compound & space group & functional & result \\
\hline
monoclinic Mg(BF$_{4}$)I & C2/c, monoclinic & r2SCAN & net spin moment 0.00 Bohr magnetons per atom \\
monoclinic PbSn$_{2}$S$_{2}$I$_{2}$ & C2/m, monoclinic & HSEsol & computed energy gap 1.67 eV \\